Calculated properties

reaction chain-C6* → 2 CCC* on Ru/Si-terminated CsCl-type RuSi(110), chain-C6: a chain of bare carbon atoms
functional: r2SCAN+rVV10//rev-vdW-DF2
remark: not checked against measurements
reaction energy with each species adsorbed separately: 0.48 eV

otherwise clean Si(001)-2×1 with an in-plane strain of +3.0%, reaction Cl* + H* → HCl(g) (recombinative desorption) at the two atoms of one dimer (Si-Cl and Si-H), 2.51 nm² slab cell
functional: r2SCAN+rVV10
remark: not checked against measurements; a bare dimer is flat rather than buckled in some state; on this stretched face a flat dimer may be lower
reaction energy with products at infinite separation: 2.94 eV

AlN(0001) with a mixed 3:1 NH2:NH3 termination, one group on every top Al atom, reaction N-H* + Hf(OtBu)4 → N-Hf(OtBu)3* + tBuOH (Hf(OtBu)4 = tetrakis(tert-butoxo)hafnium), lateral cell area: 1.00 nm²
functional: rev-vdW-DF2//r2SCAN+rVV10
remark: not checked against measurements; the polar slab has an unscreened field
ΔE_rxn (separated reactants → adsorbed products): 0.33 eV
E(separated products) − E(separated reactants): 0.48 eV
reaction energy including product desorption, relative to the separated reactants, with the surface annealed: -0.90 eV
desorption energy of the gaseous by-product: 0.14 eV

clean amorphous InGaZnO4 surface, etch step *GaF2 + HF(g) → *GaF2-F + H (on 1 O) (HF splitting its H-F bond; once the site has reacted with 2 HF), lateral cell area of 1.16 nm²
functional: RPBE//r2SCAN+rVV10
remark: not checked against measurements; a surface atom is also pulled from its site; one patch of a glass that a learned potential made; other bonds change too; the product isn't quite the equation's
reaction energy from the separated reactants to the product: -0.63 eV

elementary step RuO3* → RuO2* + O* on Si-covered Ru(0001) with 15.7 preadsorbed Si atoms per nm², simulation cell of 1.02 nm² in the surface plane
functional: r2SCAN+rVV10//rev-vdW-DF2
remark: this method puts whole depositions too far uphill; the surface itself rearranges; an adsorbed state may be short-lived; the layer is metastable
reaction energy with each species adsorbed separately: -1.05 eV

reaction cyclo[C(CH2CH3)(SiH)CHCHCHCH]* → (EtCp)* + SiH* on Ni/Si-terminated NiSi(010) (axes b < a < c)
functional: r2SCAN+rVV10//rev-vdW-DF2
remark: not checked against measurements
reaction energy with each species adsorbed separately: -0.43 eV

Langmuir–Hinshelwood step CH* + O* → C* + OH* on Cu(111)
functional: r2SCAN+rVV10//rev-vdW-DF2
remark: not checked against measurements
reaction energy with each species adsorbed separately: 0.63 eV

surface reaction AlClF2_ads → AlF2_ads + Cl_ads on NiAl(110), Al/Ni termination
functional: rev-vdW-DF2
remark: this method puts whole depositions too far uphill
reaction energy with each species adsorbed separately: 0.42 eV

CH3CH2CH2CH2(a) → CH3CH2CH2CH(a) + H(a) step on the C49-TiSi2(021) slab terminated by Si (bulk cell with a < c < b)
functional: optB88-vdW//rev-vdW-DF2
remark: not checked against measurements
reaction energy with each species adsorbed separately: 0.46 eV

monoclinic ZrO2(-111), hydroxylated (4.5 bridging OH per nm²), reaction [C2H3O2]* + MoCl5 → Cl* + [C2H3O2]MoCl4* at a full inhibitor layer of acetic acid (bound by AcOH + OH* → C2H3O2* + H2O; 4.5 per nm²), less one molecule per cell,, lateral cell area: 1.33 nm²
functional: HSE06-D3(BJ)//r2SCAN+rVV10
remark: not checked against measurements; in the adsorbed product the ligand only bridges to the surface
ΔE_rxn (separated reactants → adsorbed products): -1.29 eV

reaction Al(CH3CH(CH2)CH3)2* + TiCpCl3* → Al(CH3CH(CH2)CH3)2Cl* + TiCpCl2* on Al-terminated γ-TiAl(110)
functional: optB88-vdW//rev-vdW-DF2
remark: this method puts whole depositions too far uphill
reaction energy with each species adsorbed separately: -0.92 eV

O-covered Pt(111) (3.7 O atoms per nm² on the terrace), etch step *PtO + *O → PtO2(g) (the Pt is an adatom, and takes O from the terrace), lateral cell area of 1.07 nm²
functional: RPBE//r2SCAN+rVV10
remark: not checked against measurements; a structure isn't fully relaxed
ΔE_rxn with the product adsorbed in its lowest-energy form found: -1.06 eV